First-principles data

crystal; space group; system; method; result
W2S3Se; -; sheet; DFT-PBE; "length of lattice vector a 3.219 Å; lattice constant b 5.569 Å; mean nearest-neighbour (NN) spacing 2.438 Å; thickness d from the bottommost to the topmost atom 3.302 Å"
ZnSnPAs; #156; -; DFT-PBEsol; "length of lattice vector a 4.033 Å; unit cell dimension c 6.707 Å; volumetric mass density 5.098 g/cm3; mean nearest-neighbour (NN) spacing 2.450 Å"